DFT results

Task: estimate the DFT (PBE) result for Ge$_2$ZrSnO$_6$ (#123).
Answer: elastic constant C$_{33}$ 287.3 GPa and elastic constant C$_{44}$ 51.45 GPa

Q: What does PET-OMAD-S (machine-learned potential) give for HgSb3 (Pm-3m)?
A: The volume per atom is 25.6 Å^3/atom.

Task: estimate the PBEsol+SOC result for an ultrathin sheet of SnSSe (+2.4% uniaxial strain along the shortest lattice vector, other dimensions fixed) (remark: doubtful).
Answer: electron affinity 5.59 eV

Task: estimate the DFT (PBE) result for ordered ZnS$_{0.5}$Te$_{0.5}$ (#156) (0.5 GPa).
Answer: volume per atom 24.5 Å^3/atom

Task: estimate the r²SCAN+rVV10 result for MgZnSi$_2$As$_4$ (#82) (-3.6% uniaxial deformation along [110]) (remark: doubtful).
Answer: average electron effective mass 0.26 m0

Task: estimate the DFT (PBE) result for TiMoN$_2$ (#123).
Answer: D(E) averaged from about 0.2 eV below to about 0.2 eV above E$_F$ 0.575 states/eV per atom and ⟨v$_F$⟩ 5.395 10⁵ m/s

Q: What does DFT (PBE) give for a sheet of Nb2Se3Te?
A: The lattice parameter a is 3.513 Å, the unit-cell edge length b is 6.118 Å, the mean distance to the closest neighbouring atom is 2.638 Å, the distance between the outermost atomic planes is 3.590 Å, the minimum first-shell coordination distance d$_{min}$ of Se is 2.596 Å and the distance from selenium to the furthest atom in its first coordination sphere is 2.630 Å.

Task: estimate the MACE-MPA-0 (machine-learned potential) result for L12 TaCo3 (Pm-3m).
Answer: softest optical mode frequency at q = 0 (negative if unstable) 140.7 1/cm